an excess Na atom in non-crystalline Sc₂O₃ (charge +1, mean over cells) was studied in r²SCAN (remark: a learned potential made the glass), where its Q_Bader(Na) at the saddle point of the migration path equals 0.83 e, its M_tot (migration transition state) equals 0.0 μ_B, its distance from Na to its nearest atom at the transition state of migration equals 2.06 Å and its E_strain of the glass (transition state of migration) equals 1.88 eV.
N-site Mn in ditungsten nitride in I4₁/amd, no. 141 was studied in r²SCAN (remark: not checked against measurements; the host's order may not be its lowest; the ideal crystal is unstable in this method), where its E_sol(Mn) vs. bulk Mn and N₂ equals 5.20 eV.
Within r²SCAN, an O atom (bonded to 2 Ga and 1 Zn; 2.81 Å from the defect) at an O vacancy holding one H (charge -1; as H on metal; the missing O was bonded to 2 Ga and 1 Zn; nearest metals Ga at 1.8 Å, Ga at 1.9 Å, Ga at 3.1 Å, Ga at 3.1 Å and Zn at 3.3 Å) in amorphous Ga-Zn-O with Ga:Zn = 2:1 (remark: not checked against measurements; a learned potential made the glass; metals trap two of the electrons; without the cell's charged background, about 0.2 eV higher per unit of positive charge; with the core hole its sign may differ) is found to have an initial-state O 1s core-level binding energy shift relative to the O average in the defect-free film of -0.40 eV and a change in the atom's initial-state O 1s binding energy on introducing the defect of -0.08 eV.
Within GGA-PBEsol, perovskite BaZrO3 with 1 Zn for Ba in 8 formula units (stress-free, space group P1, pseudocubic axes a ≤ b ≤ c) (remark: not checked against measurements) is found to have a lattice parameter a of 4.147 Å, a b-axis length of 4.173 Å, a length of lattice vector c of 4.180 Å, a V/Z of 72.32 Å3, a mean interoctahedral B–X–B bond angle of 165.4 degrees and a largest deviation of α, β or γ from 90° of 0.6 degrees.